Computed values

RuBa$_{2}$O$_{6}$ in Cm; r²SCAN (remark: the magnetic order is undecided); maximum magnetic moment on an individual atom 0.94 Bohr magnetons; saturation magnetic polarisation J$_{s}$ 0.12 T; absolute spin polarisation at the Fermi level 100 %; min(E$_{non}$-FM) − E$_{FM}$ 4 meV per magnetic atom
MoSnHfTe$_{6}$ in P-1; r2SCAN+rVV10 (remark: the magnetic order is undecided); maximum magnetic moment on an individual atom 0.44 Bohr magnetons; saturation magnetic polarisation J$_{s}$ 0.01 T; absolute spin polarisation at the Fermi level 13 %; min(E$_{non}$-FM) − E$_{FM}$ 0.0 meV per magnetic atom
AuCu$_{2}$CoReGe in P4/nmm; r²SCAN (remark: the magnetic order is undecided); maximum magnetic moment on an individual atom 1.16 Bohr magnetons; saturation magnetic polarisation J$_{s}$ 0.14 T; absolute spin polarisation at the Fermi level 0.00 %; min(E$_{non}$-FM) − E$_{FM}$ 1 meV per magnetic atom
K36CrAg17Sb18 in P-1; r²SCAN (remark: the magnetic order is undecided); maximum magnetic moment on an individual atom 4.05 Bohr magnetons; saturation magnetic polarisation J$_{s}$ 0.02 T; min(E$_{non}$-FM) − E$_{FM}$ 0.0 meV per magnetic atom
Cu$_{5}$Na$_{4}$O$_{10}$ in C2/m; r²SCAN; maximum magnetic moment on an individual atom 0.09 Bohr magnetons; saturation magnetic polarisation J$_{s}$ 0.05 T; absolute spin polarisation at the Fermi level 96 %; min(E$_{non}$-FM) − E$_{FM}$ 8 meV per magnetic atom
LaCoInO5 in C2/c; r2SCAN+U; maximum magnetic moment on an individual atom 2.96 Bohr magnetons; saturation magnetic polarisation J$_{s}$ 0.00 T; min(E$_{non}$-FM) − E$_{FM}$ -24 meV per magnetic atom
Zn$_{2}$RhCo in I4/mmm; r²SCAN; maximum magnetic moment on an individual atom 1.83 Bohr magnetons; saturation magnetic polarisation J$_{s}$ 0.00 T; absolute spin polarisation at the Fermi level 0.00 %; min(E$_{non}$-FM) − E$_{FM}$ -17 meV per magnetic atom
Pd$_{2}$V in Immm; r²SCAN; maximum magnetic moment on an individual atom 1.56 Bohr magnetons; saturation magnetic polarisation J$_{s}$ 0.00 T; absolute spin polarisation at the Fermi level 0.00 %; min(E$_{non}$-FM) − E$_{FM}$ -119 meV per magnetic atom